Calculated properties

We ran r²SCAN+rVV10 on n = 2 Ruddlesden–Popper Ba$_{3}$Hf$_{2}$S$_{7}$ and found that its Pugh ratio (K/G) is 1.88, its longitudinal wave velocity is 4.75 km s⁻¹, its speed of sound (transverse waves) is 2.65 km s⁻¹, its average elastic wave velocity v$_{m}$ is 2.95 km s⁻¹, its Debye temp. is 296 K and its minimum lattice contribution to the thermal conductivity is 0.64 W m-1 K-1.

We ran r²SCAN on Co$_{4}$ZnGa$_{3}$ (P4/mmm) (remark: metallic, and in good metals electrons carry most of the heat) and found that its Pugh ratio (K/G) is 1.66, its longitudinal wave velocity is 5.58 km s⁻¹, its speed of sound (transverse waves) is 3.23 km s⁻¹, its average elastic wave velocity v$_{m}$ is 3.59 km s⁻¹, its Debye temp. is 470 K and its minimum lattice contribution to the thermal conductivity is 1.3 W m-1 K-1.

When HfV4B2 (Cmmm) is calculated with r²SCAN (remark: metallic, and in good metals electrons carry most of the heat), the Pugh ratio (K/G) is 2.02, the longitudinal wave velocity is 6.49 km s⁻¹, the speed of sound (transverse waves) is 3.55 km s⁻¹, the average elastic wave velocity v$_{m}$ is 3.95 km s⁻¹, the Debye temp. is 515 K and the minimum lattice contribution to the thermal conductivity is 1.4 W m-1 K-1.

We ran r²SCAN on CaCu$_{3}$Al$_{2}$ (P6/mmm) (remark: metallic, and in good metals electrons carry most of the heat) and found that its Pugh ratio (K/G) is 1.76, its longitudinal wave velocity is 5.75 km s⁻¹, its speed of sound (transverse waves) is 3.27 km s⁻¹, its average elastic wave velocity v$_{m}$ is 3.64 km s⁻¹, its Debye temp. is 429 K and its minimum lattice contribution to the thermal conductivity is 1.1 W m-1 K-1.

When CdZn3Se4 (Amm2) is calculated with r²SCAN+rVV10, the Pugh ratio (K/G) is 2.63, the longitudinal wave velocity is 4.19 km s⁻¹, the speed of sound (transverse waves) is 2.10 km s⁻¹, the average elastic wave velocity v$_{m}$ is 2.36 km s⁻¹, the Debye temp. is 244 K and the minimum lattice contribution to the thermal conductivity is 0.56 W m-1 K-1.

We ran r²SCAN on LaYAuSi$_{3}$ (Fmmm) (remark: metallic, and in good metals electrons carry most of the heat) and found that its Pugh ratio (K/G) is 1.59, its longitudinal wave velocity is 5.33 km s⁻¹, its speed of sound (transverse waves) is 3.11 km s⁻¹, its average elastic wave velocity v$_{m}$ is 3.45 km s⁻¹, its Debye temp. is 372 K and its minimum lattice contribution to the thermal conductivity is 0.84 W m-1 K-1.

We ran r²SCAN on Hf$_{2}$Pt$_{9}$Al (P4/mmm) (remark: metallic, and in good metals electrons carry most of the heat) and found that its Pugh ratio (K/G) is 2.42, its longitudinal wave velocity is 4.51 km s⁻¹, its speed of sound (transverse waves) is 2.33 km s⁻¹, its average elastic wave velocity v$_{m}$ is 2.61 km s⁻¹, its Debye temp. is 310 K and its minimum lattice contribution to the thermal conductivity is 0.82 W m-1 K-1.

We ran r²SCAN on BaMgMo$_{2}$O$_{8}$ (P$\bar{3}$m1) and found that its Pugh ratio (K/G) is 2.50, its longitudinal wave velocity is 4.86 km s⁻¹, its speed of sound (transverse waves) is 2.48 km s⁻¹, its average elastic wave velocity v$_{m}$ is 2.78 km s⁻¹, its Debye temp. is 323 K and its minimum lattice contribution to the thermal conductivity is 0.83 W m-1 K-1.

We ran r²SCAN on Y$_{4}$N$_{3}$S (P6$_{3}$/mmc) (remark: metallic, and in good metals electrons carry most of the heat) and found that its Pugh ratio (K/G) is 1.43, its longitudinal wave velocity is 7.10 km s⁻¹, its speed of sound (transverse waves) is 4.27 km s⁻¹, its average elastic wave velocity v$_{m}$ is 4.72 km s⁻¹, its Debye temp. is 556 K and its minimum lattice contribution to the thermal conductivity is 1.4 W m-1 K-1.

When La$_{4}$CoSi (P$\bar{1}$) is calculated with r²SCAN (remark: metallic, and in good metals electrons carry most of the heat), the Pugh ratio (K/G) is 2.69, the longitudinal wave velocity is 3.03 km s⁻¹, the speed of sound (transverse waves) is 1.51 km s⁻¹, the average elastic wave velocity v$_{m}$ is 1.69 km s⁻¹, the Debye temp. is 163 K and the minimum lattice contribution to the thermal conductivity is 0.35 W m-1 K-1.

When Ca$_{4}$AuGa$_{3}$ (Pmm2) is calculated with r²SCAN (remark: metallic, and in good metals electrons carry most of the heat), the Pugh ratio (K/G) is 1.82, the longitudinal wave velocity is 3.99 km s⁻¹, the speed of sound (transverse waves) is 2.25 km s⁻¹, the average elastic wave velocity v$_{m}$ is 2.50 km s⁻¹, the Debye temp. is 252 K and the minimum lattice contribution to the thermal conductivity is 0.54 W m-1 K-1.

When SrMg4In15 (P4/mmm) is calculated with r²SCAN (remark: metallic, and in good metals electrons carry most of the heat), the Pugh ratio (K/G) is 3.57, the longitudinal wave velocity is 3.08 km s⁻¹, the speed of sound (transverse waves) is 1.39 km s⁻¹, the average elastic wave velocity v$_{m}$ is 1.57 km s⁻¹, the Debye temp. is 160 K and the minimum lattice contribution to the thermal conductivity is 0.38 W m-1 K-1.

When Mg6RhSb2 (P-62m) is calculated with r²SCAN (remark: metallic, and in good metals electrons carry most of the heat), the Pugh ratio (K/G) is 2.63, the longitudinal wave velocity is 4.42 km s⁻¹, the speed of sound (transverse waves) is 2.22 km s⁻¹, the average elastic wave velocity v$_{m}$ is 2.49 km s⁻¹, the Debye temp. is 266 K and the minimum lattice contribution to the thermal conductivity is 0.63 W m-1 K-1.

We ran r²SCAN on Rh$_{5}$Ga$_{3}$ (Cmmm) (remark: metallic, and in good metals electrons carry most of the heat) and found that its Pugh ratio (K/G) is 2.92, its longitudinal wave velocity is 5.40 km s⁻¹, its speed of sound (transverse waves) is 2.62 km s⁻¹, its average elastic wave velocity v$_{m}$ is 2.94 km s⁻¹, its Debye temp. is 366 K and its minimum lattice contribution to the thermal conductivity is 1.0 W m-1 K-1.

We ran r²SCAN on CaIr$_{4}$In$_{2}$Ge$_{4}$ (I$\bar{4}$2m) and found that its Pugh ratio (K/G) is 1.80, its longitudinal wave velocity is 4.95 km s⁻¹, its speed of sound (transverse waves) is 2.79 km s⁻¹, its average elastic wave velocity v$_{m}$ is 3.11 km s⁻¹, its Debye temp. is 347 K and its minimum lattice contribution to the thermal conductivity is 0.82 W m-1 K-1.

When V$_{2}$O$_{5}$ (divanadium pentoxide) (P1) is calculated with r²SCAN+rVV10, the Pugh ratio (K/G) is 1.92, the longitudinal wave velocity is 4.75 km s⁻¹, the speed of sound (transverse waves) is 2.63 km s⁻¹, the average elastic wave velocity v$_{m}$ is 2.93 km s⁻¹, the Debye temp. is 370 K and the minimum lattice contribution to the thermal conductivity is 1.0 W m-1 K-1.

When Sc$_{2}$ZrRh$_{3}$Ge$_{3}$ (Amm2) is calculated with r²SCAN (remark: metallic, and in good metals electrons carry most of the heat), the Pugh ratio (K/G) is 2.12, the longitudinal wave velocity is 5.80 km s⁻¹, the speed of sound (transverse waves) is 3.12 km s⁻¹, the average elastic wave velocity v$_{m}$ is 3.49 km s⁻¹, the Debye temp. is 408 K and the minimum lattice contribution to the thermal conductivity is 1.0 W m-1 K-1.

We ran r²SCAN on Pb$_{2}$(CO$_{3}$)F$_{2}$ (Pbcn) and found that its Pugh ratio (K/G) is 2.67, its longitudinal wave velocity is 3.38 km s⁻¹, its speed of sound (transverse waves) is 1.69 km s⁻¹, its average elastic wave velocity v$_{m}$ is 1.90 km s⁻¹, its Debye temp. is 232 K and its minimum lattice contribution to the thermal conductivity is 0.64 W m-1 K-1.

We ran r²SCAN on MgAs$_{2}$Se$_{4}$ (C2/m) and found that its Pugh ratio (K/G) is 1.55, its longitudinal wave velocity is 3.38 km s⁻¹, its speed of sound (transverse waves) is 1.99 km s⁻¹, its average elastic wave velocity v$_{m}$ is 2.21 km s⁻¹, its Debye temp. is 229 K and its minimum lattice contribution to the thermal conductivity is 0.50 W m-1 K-1.

We ran r²SCAN on Zr3Mn2Al (P4/mmm) (remark: metallic, and in good metals electrons carry most of the heat) and found that its Pugh ratio (K/G) is 1.71, its longitudinal wave velocity is 5.23 km s⁻¹, its speed of sound (transverse waves) is 3.00 km s⁻¹, its average elastic wave velocity v$_{m}$ is 3.33 km s⁻¹, its Debye temp. is 372 K and its minimum lattice contribution to the thermal conductivity is 0.88 W m-1 K-1.

When BaBON (P2$_{1}$/c) is calculated with r²SCAN, the Pugh ratio (K/G) is 2.29, the longitudinal wave velocity is 4.88 km s⁻¹, the speed of sound (transverse waves) is 2.56 km s⁻¹, the average elastic wave velocity v$_{m}$ is 2.86 km s⁻¹, the Debye temp. is 346 K and the minimum lattice contribution to the thermal conductivity is 0.92 W m-1 K-1.

We ran r²SCAN on MgB4 (Pnma) and found that its Pugh ratio (K/G) is 1.38, its longitudinal wave velocity is 11.3 km s⁻¹, its speed of sound (transverse waves) is 6.88 km s⁻¹, its average elastic wave velocity v$_{m}$ is 7.60 km s⁻¹, its Debye temp. is 1093 K and its minimum lattice contribution to the thermal conductivity is 3.3 W m-1 K-1.

We ran r²SCAN on Sr2Pd6Sb (C2/m) (remark: metallic, and in good metals electrons carry most of the heat) and found that its Pugh ratio (K/G) is 3.40, its longitudinal wave velocity is 3.97 km s⁻¹, its speed of sound (transverse waves) is 1.83 km s⁻¹, its average elastic wave velocity v$_{m}$ is 2.06 km s⁻¹, its Debye temp. is 225 K and its minimum lattice contribution to the thermal conductivity is 0.57 W m-1 K-1.

We ran r²SCAN on Ca$_{6}$MgAg$_{2}$ (Immm) (remark: metallic, and in good metals electrons carry most of the heat) and found that its Pugh ratio (K/G) is 2.32, its longitudinal wave velocity is 3.89 km s⁻¹, its speed of sound (transverse waves) is 2.04 km s⁻¹, its average elastic wave velocity v$_{m}$ is 2.28 km s⁻¹, its Debye temp. is 211 K and its minimum lattice contribution to the thermal conductivity is 0.43 W m-1 K-1.

We ran r²SCAN on MoP$_{4}$ (molybdenum tetraphosphide) (C2/c) (remark: metallic, and in good metals electrons carry most of the heat) and found that its Pugh ratio (K/G) is 1.36, its longitudinal wave velocity is 7.95 km s⁻¹, its speed of sound (transverse waves) is 4.84 km s⁻¹, its average elastic wave velocity v$_{m}$ is 5.35 km s⁻¹, its Debye temp. is 628 K and its minimum lattice contribution to the thermal conductivity is 1.5 W m-1 K-1.

We ran r²SCAN on Mg$_{4}$GeS$_{6}$ (Cc) and found that its Pugh ratio (K/G) is 1.92, its longitudinal wave velocity is 5.16 km s⁻¹, its speed of sound (transverse waves) is 2.86 km s⁻¹, its average elastic wave velocity v$_{m}$ is 3.19 km s⁻¹, its Debye temp. is 338 K and its minimum lattice contribution to the thermal conductivity is 0.77 W m-1 K-1.

When NbRhPt4 (C2/m) is calculated with r²SCAN (remark: metallic, and in good metals electrons carry most of the heat), the Pugh ratio (K/G) is 2.59, the longitudinal wave velocity is 4.82 km s⁻¹, the speed of sound (transverse waves) is 2.43 km s⁻¹, the average elastic wave velocity v$_{m}$ is 2.73 km s⁻¹, the Debye temp. is 327 K and the minimum lattice contribution to the thermal conductivity is 0.88 W m-1 K-1.

We ran r²SCAN on YIr$_{3}$B (Pm$\bar{3}$m) (remark: metallic, and in good metals electrons carry most of the heat) and found that its Pugh ratio (K/G) is 2.05, its longitudinal wave velocity is 5.07 km s⁻¹, its speed of sound (transverse waves) is 2.76 km s⁻¹, its average elastic wave velocity v$_{m}$ is 3.07 km s⁻¹, its Debye temp. is 373 K and its minimum lattice contribution to the thermal conductivity is 0.98 W m-1 K-1.

When Ta$_{5}$Rh$_{4}$Ir (P4/mmm) is calculated with r²SCAN (remark: metallic, and in good metals electrons carry most of the heat), the Pugh ratio (K/G) is 2.83, the longitudinal wave velocity is 4.93 km s⁻¹, the speed of sound (transverse waves) is 2.41 km s⁻¹, the average elastic wave velocity v$_{m}$ is 2.71 km s⁻¹, the Debye temp. is 323 K and the minimum lattice contribution to the thermal conductivity is 0.87 W m-1 K-1.

We ran r²SCAN on YAgOTe (P4/nmm) and found that its Pugh ratio (K/G) is 2.06, its longitudinal wave velocity is 4.29 km s⁻¹, its speed of sound (transverse waves) is 2.33 km s⁻¹, its average elastic wave velocity v$_{m}$ is 2.60 km s⁻¹, its Debye temp. is 283 K and its minimum lattice contribution to the thermal conductivity is 0.67 W m-1 K-1.

When Rb$_{4}$Fe$_{2}$O$_{5}$ (C2/c) is calculated with r²SCAN+U, the Pugh ratio (K/G) is 2.48, the longitudinal wave velocity is 3.86 km s⁻¹, the speed of sound (transverse waves) is 1.98 km s⁻¹, the average elastic wave velocity v$_{m}$ is 2.22 km s⁻¹, the Debye temp. is 243 K and the minimum lattice contribution to the thermal conductivity is 0.59 W m-1 K-1.

When BaAs (Immm) is calculated with r²SCAN+rVV10, the Pugh ratio (K/G) is 2.99, the longitudinal wave velocity is 3.26 km s⁻¹, the speed of sound (transverse waves) is 1.57 km s⁻¹, the average elastic wave velocity v$_{m}$ is 1.76 km s⁻¹, the Debye temp. is 157 K and the minimum lattice contribution to the thermal conductivity is 0.32 W m-1 K-1.